Computed values

Within r2SCAN+rVV10, CoNi2Zn2P2S2 [R-3m] is found to have a ρ of 5.21 g/cm³, an energy above the lowest-energy combination of other phases of 83 meV/atom, a cohesive energy per atom of 4.14 eV per atom and an electronic density of states at the Fermi level N(E_F) of 0.26 per eV per atom.
BiNb2O7 [P63/mmc, No. 194] was studied in r2SCAN+rVV10, where its ρ equals 5.83 g/cm³, its energy above the lowest-energy combination of other phases equals 236 meV/atom, its cohesive energy per atom equals 5.81 eV per atom and its electronic density of states at the Fermi level N(E_F) equals 0.06 per eV per atom.
Within r2SCAN+rVV10, Sr3LaScN4 [P-1] is found to have a ρ of 4.83 g/cm³, an energy above the lowest-energy combination of other phases of 24 meV/atom and a cohesive energy per atom of 4.95 eV per atom.
SrTiInSi2 [Pnma, No. 62] was studied in DFT-r2SCAN, where its ρ equals 4.47 g/cm³, its energy above the lowest-energy combination of other phases equals 287 meV/atom, its cohesive energy per atom equals 3.99 eV per atom and its electronic density of states at the Fermi level N(E_F) equals 0.40 per eV per atom.
Bi2CrSbS6 [R-3m, No. 166] was studied in r2SCAN+rVV10, where its ρ equals 5.84 g/cm³, its energy above the lowest-energy combination of other phases equals 239 meV/atom, its cohesive energy per atom equals 3.35 eV per atom and its electronic density of states at the Fermi level N(E_F) equals 0.35 per eV per atom.
SrZnSb3 [C2/m] was studied in DFT-r2SCAN, where its ρ equals 5.91 g/cm³, its energy above the lowest-energy combination of other phases equals 1 meV/atom, its cohesive energy per atom equals 2.73 eV per atom and its electronic density of states at the Fermi level N(E_F) equals 0.08 per eV per atom.
Within r2SCAN+rVV10, InSbO3 [R-3, No. 148] is found to have a ρ of 5.91 g/cm³, an energy above the lowest-energy combination of other phases of 46 meV/atom and a cohesive energy per atom of 4.43 eV per atom.
Within DFT-r2SCAN, SrTiTeO5 [P-1, No. 2] is found to have a ρ of 5.09 g/cm³, an energy above the lowest-energy combination of other phases of 50 meV/atom and a cohesive energy per atom of 5.40 eV per atom.
Y3BiO6 [R-3, No. 148] was studied in r2SCAN+rVV10, where its ρ equals 6.15 g/cm³, its energy above the lowest-energy combination of other phases equals 49 meV/atom and its cohesive energy per atom equals 6.50 eV per atom.
Mn3B [P42/n, No. 86] was studied in DFT-r2SCAN, where its ρ equals 7.10 g/cm³, its cohesive energy per atom equals 4.13 eV per atom and its electronic density of states at the Fermi level N(E_F) equals 0.578 per eV per atom.
Y2AgNiO5 [Immm, No. 71] was studied in r2SCAN+U, where its ρ equals 5.77 g/cm³ and its energy above the lowest-energy combination of other phases equals 99 meV/atom.
TiGe3N5 [P21/m, No. 11] was studied in DFT-r2SCAN, where its ρ equals 4.75 g/cm³, its energy above the lowest-energy combination of other phases equals 102 meV/atom and its cohesive energy per atom equals 4.94 eV per atom.
Within DFT-r2SCAN, ZnNbN [Pmm2, No. 25] is found to have a ρ of 7.70 g/cm³, an energy above the lowest-energy combination of other phases of 119 meV/atom, a cohesive energy per atom of 5.00 eV per atom and an electronic density of states at the Fermi level N(E_F) of 0.15 per eV per atom.
Ga3MoO6 [P-3m1, No. 164] was studied in r2SCAN+rVV10, where its ρ equals 6.32 g/cm³, its energy above the lowest-energy combination of other phases equals 112 meV/atom and its cohesive energy per atom equals 5.20 eV per atom.
Within DFT-r2SCAN, Cu2PtRuO5 [P-1, No. 2] is found to have a ρ of 8.19 g/cm³, an energy above the lowest-energy combination of other phases of 175 meV/atom and a cohesive energy per atom of 4.47 eV per atom.
TiMn2Rh [Cmcm] was studied in DFT-r2SCAN, where its ρ equals 7.44 g/cm³, its energy above the lowest-energy combination of other phases equals 77 meV/atom, its cohesive energy per atom equals 4.53 eV per atom and its electronic density of states at the Fermi level N(E_F) equals 0.72 per eV per atom.